## adsorbed AlI3 on CoAl(110) (mixed Al/Co termination, I precoverage 3.3 nm⁻²), periodic surface cell of 0.91 square nanometres
rev-vdW-DF2 results
remark: this method missed its lab check on clean surfaces; an adsorbate has partly split; it may split as it lands; a ligand has nearly left the adsorbed molecule
ΔE_ads relative to the clean surface (positive = weaker adsorption): 0.83 eV

## hydroxylated monoclinic HfO2(001) surface (7.6 bridging OH/nm²), C atom (bonded to H and 2 O) of intact adsorbed HCOOH, adsorbed at an areal density of 0.95/nm²
HSE06 ΔSCF on r2SCAN+rVV10 geometries results
remark: its lab check passed, but had no case like this; at best metastable, as a reacted form is lower; less sure, as electrons probably drifted into a level that the hole pulls down
BE(C 1s) relative to E_vac of the surface prior to adsorption (single-line experimental calibration): 294.94 eV

## W(110)/a-Al2O3/W(110) (+6.2 O/nm²), Al atom (bonded to 4 O at 1.83 to 1.92 Å and 1 W at 3.22 Å; 2.0 Å from the defect's centre; 2.8 Å into the amorphous Al2O3 from the electrode's outer plane) at an O vacancy (1.4 Å outside the electrode's outer plane) in a stack
r2SCAN ΔSCF results
remark: atoms' shifts narrowly missed their lab check; one small model of the interface; the stack has a lower, rebuilt form; the frozen core made Al's shifts 12% off in test molecules
ΔBE (Al 2p, same atom, with defect minus without): -0.63 eV

## NbN (space group P-6m2, hexagonal), oxygen trapped by the niobium vacancy, O coordinated by 2 Nb and 4 N, vacancy formation energy included, O from H2O releasing H2, removed Nb referenced to elemental Nb
RPBE on rescaled r2SCAN geometries results
remark: not checked against measurements
dissolution energy neglecting zero-point vibrations: 5.18 eV
solution energy E_sol with r²SCAN ZPE: 4.99 eV

## Sn-doped SrHfO3 perovskite (4 Sn replacing Hf per 8 f.u.), unstressed P-1 structure, one quasi-random configuration, a ≤ b ≤ c in pseudocubic notation
DFT-LDA results
remark: not checked against measurements
unit cell parameter a: 4.016 Å
unit cell parameter b: 4.023 Å
unit cell parameter c: 4.025 Å
Vf.u.: 65.03 Å³
mean angle subtended at a shared anion by adjacent octahedral cations: 156.2 °
largest deviation of α, β or γ from 90°: 0.4 °

## amorphous In-Ga-Zn oxide (In:Ga:Zn = 2:1:2), H atom (neighbours In at 1.85 Å (which has 4 O), In at 2.00 Å (5 O); nearest O at 2.48 and 2.65 Å) at an O vacancy holding two H (charge 0; as two H on metals; the missing O was bonded to 1 In, 1 Ga and 1 Zn; nearest metals Ga at 1.7 Å, Zn at 2.1 Å, In at 2.2 Å, Zn at 3.4 Å and Ga at 3.5 Å)
LAK on r2SCAN geometries results
remark: such values missed their lab check, which had only other elements; a learned potential made the glass
²H C_Q: 0.063 MHz
η (EFG): 0.15

## amorphous SiO2 with 4.1 OH per nm², band of the antisymmetric deformation of CH3 bonded to O (6 modes per cell) at the reacting site before the step O-H* + O-Hf(OMe)3* → (O)2Hf(OMe)2* + MeOH (earlier: Hf(OMe)4 monomer binds at O-H and loses OMe as MeOH), 1.5 nm² cell
DFT (PBEsol) results
remark: not checked against measurements; one small patch, and a learned potential made the glass
IR intensity per cell with the field normal to the surface: 4.6 km/mol

## gaseous InH3(OH2), name: aquatrihydridoindium
G0W0@ωB97X-D3(BJ)//ωB97X-D3(BJ) results
vertical ionization energy from occupied level 1 (counted from the HOMO, degenerate levels as one): 10.1 eV